(2×1)-reconstructed Si(100) surface with one Cl per dimer atom, of which 6.8 per nm² are then replaced with F, recoil ejection of SiF from the surface, center-of-mass impulse on SiF along the outward normal, with its Si atom 1.51 Å below the highest atom and 3 Si-Si bonds to the substrate, cell area 1.18 nm², T = 0 K
functional: RPBE on r2SCAN geometries
remark: the same calculation in r2SCAN missed its lab check on differences between elements' cohesive energies
neutral SiF removal energy at frozen geometry: 5.46 eV